Simulation summary

formula, system, functional, remark, average interatomic distance in the bonds that stretch [Å]
bare silicon (001) surface with a 2×1 reconstruction, "band of the symmetric C-H stretch of CH3 bonded to Si (one mode per cell) at the reacting site after the step SiH3CH3(g) → SiH2CH3* + H* (at neighbouring atoms of two dimers in one row (bare Si and bare Ge)), A_cell = 2.4 nm²", GGA-PBEsol, the product may have lower forms, 1.104
amorphous SiO2 surface with 4.1 OH groups per nm², "band of the Si-O stretch of O bonded to Hf and Si (mixed with the symmetric Hf-O stretch of O bonded to Hf and Si; motion of the slab's own bonds; the highest in wavenumber of 3 such; one mode per cell) at the reacting site after the step O-H* + (O)2HfCl2* → (O)3HfCl* + HCl (earlier: HfCl4 binds at O-H and loses Cl as HCl, then the grafted group loses Cl as HCl to another O-H), A_cell = 1.5 nm²", rev-vdW-DF2, "one small patch, and a learned potential made the glass; the product may have lower forms", 1.621